First-principles data

| Crystal | Space group | Case | Method | Calculated band gap [eV] |
|---|---|---|---|---|
| Cu3Ru | P4/mmm | +4.5% [110]/[001] shear strain | LAK | 0.00 |